Calculated properties

AlZn₂Y₅ in I4/mcm
functional: DFT-r2SCAN
D(EF): 0.91 per eV per atom

Fe₃Zn₂MgO₈ in R-3m
functional: r2SCAN+U
D(EF): 0.43 per eV per atom

SnY₂LaC in P4/mmm
functional: DFT-r2SCAN
D(EF): 0.46 per eV per atom

Pd₅Se₂ in C2/c
functional: DFT-r2SCAN
D(EF): 0.52 per eV per atom

Ga₃Rh₄La₂Ge in P-4m2
functional: DFT-r2SCAN
D(EF): 0.54 per eV per atom

Pd₂Rh₂Ni in P-3m1
functional: DFT-r2SCAN
D(EF): 1.10 per eV per atom

Ir₅Mg₂Si₃ in Cmc2₁
functional: DFT-r2SCAN
D(EF): 0.36 per eV per atom

Pd3AuGa2 in Ibam
functional: DFT-r2SCAN
D(EF): 0.25 per eV per atom

CuRhYLa in Amm2
functional: DFT-r2SCAN
D(EF): 0.80 per eV per atom

Al₂Mo in Cmcm
functional: DFT-r2SCAN
D(EF): 0.28 per eV per atom

Ca3Ni7Al2 in R-3m
functional: DFT-r2SCAN
D(EF): 0.65 per eV per atom

Cu₄LaP₃ in P4/nmm
functional: DFT-r2SCAN
D(EF): 0.14 per eV per atom

HfZnGa in C2/m
functional: DFT-r2SCAN
D(EF): 0.32 per eV per atom

Al₈MoSc₃ in R3m
functional: DFT-r2SCAN
D(EF): 0.44 per eV per atom

Pt₃MnSr₂Sb₄ in P-4m2
functional: DFT-r2SCAN
D(EF): 0.31 per eV per atom

Rh₅Zr₃ in Cmcm
functional: DFT-r2SCAN
D(EF): 0.36 per eV per atom